L12 Rh3Ta (Pm-3m), sodium replacing tantalum (NaTa), sublattice concentration 1/8 by r2SCAN -> density of states within about 0.4 eV of the Fermi level 0.659 states/eV per atom
Ti2Ru6C (titanium ruthenium carbide) (Fm-3m) by MS-B86bl -> density of states within about 0.4 eV of the Fermi level 0.950 states/eV per atom